Computed values

- Al3Cu4 (R3m): HSE DOS within ~0.2 eV of EF 0.203 states/eV per atom
- CaMgCu (P21/c): PET-MAD-S 1.6 (machine-learned potential) G_VRH 18.99 GPa, E_VRH 49.12 GPa, VRH Poisson's ratio 0.293, speed of sound (longitudinal, polycrystalline) 4.593 km s⁻¹, transverse acoustic velocity vT in polycrystalline form 2.484 km s⁻¹, ΘD (elastic) 290.2 K
- AlGaIn2As4 (I-42m), neutral In interstitial, 40-atom supercell, elemental reference states: r²SCAN (remark: doubtful) formation enthalpy 2.80 eV
- RhWNb6 (Pm-3), neutral Rh-on-Nb antisite defect, 32-atom host supercell: r²SCAN mean radial displacement of the defect's first coordination shell (positive outward) -0.017 Å, maximum change in position of a host atom 0.092 Å